hexagonal Sn6SiO8 (P63mc, No. 186), neutral vacant Si site, Si-rich chemical potentials | r²SCAN (remark: Another defect let the crystal relax to a form that is 5 meV per atom lower, so the crystal is unstable at 0 K) | formation energy before relaxation 14.87 eV | net magnetic moment change Δμ 4 μB
trigonal Hf2ZrC3 (P-3m1, No. 164), neutral vacant Zr site, Zr-rich chemical potentials | r²SCAN | formation energy before relaxation 10.39 eV | net magnetic moment change Δμ 0.0 μB
Au3Zn (R2), neutral vacant Au site, 8e site (0.25, 0.25, 0.25), under Au-rich conditions | r²SCAN | formation energy before relaxation 0.58 eV
C14 Laves phase BaMg2, neutral vacant Ba site, Ba-rich chemical potentials | r²SCAN | formation energy before relaxation 1.72 eV
Zr3AlC2 MAX phase (P63/mmc), neutral C vacancy, C-rich | r²SCAN | formation energy before relaxation 3.21 eV | net magnetic moment change Δμ 0.0 μB
Sc3RhSi3 (Pnma), neutral Si vacancy, site 4c at 0.34 0.25 0.75, Si-rich | r²SCAN | formation energy before relaxation 2.96 eV | net magnetic moment change Δμ -1.5 μB
monoclinic yttrium oxide fluoride (P21/c, No. 14), neutral vacant F site, F-rich chemical potentials | r²SCAN | formation energy before relaxation 6.88 eV | net magnetic moment change Δμ 1 μB
cubic CaPtSi (P213, No. 198), neutral vacant Ca site, Ca-rich chemical potentials | r²SCAN | formation energy before relaxation 3.59 eV | net magnetic moment change Δμ 0.0 μB
triclinic LiPbP3O9 (P-1, No. 2), neutral vacant Li site, Li-rich chemical potentials | r²SCAN | formation energy before relaxation 6.56 eV | net magnetic moment change Δμ 1 μB
Ti2ZnN MAX phase, neutral vacant N site, N-rich chemical potentials | r²SCAN | formation energy before relaxation 5.13 eV | net magnetic moment change Δμ 0.0 μB
orthorhombic Sr2BN2F (Pnma, No. 62), neutral vacant Sr site, 4c position, (x, y, z) = (0.18, 0.25, 0.52), strontium-rich environment | r²SCAN | formation energy before relaxation 8.04 eV
TiAl3 (I4/mmm), neutral Al vacancy, site 4e at 0 0 0.44, Al-rich | r²SCAN | formation energy before relaxation 2.09 eV | net magnetic moment change Δμ 0.0 μB
cubic Laves phase ScAl2, neutral vacant Al site, Al-rich chemical potentials | r²SCAN | formation energy before relaxation 2.24 eV | net magnetic moment change Δμ 0.0 μB
δ′-dititanium nitride, neutral vacant N site, N-rich chemical potentials | r²SCAN | formation energy before relaxation 4.96 eV | net magnetic moment change Δμ 0.0 μB
tetragonal MgGa2SiN4 (I-42m, No. 121), neutral vacant N site, N-rich chemical potentials | r²SCAN | formation energy before relaxation 5.03 eV | net magnetic moment change Δμ 1 μB
AlB2-type hafnium diboride, neutral vacant B site, B-rich chemical potentials | r²SCAN | formation energy before relaxation 3.26 eV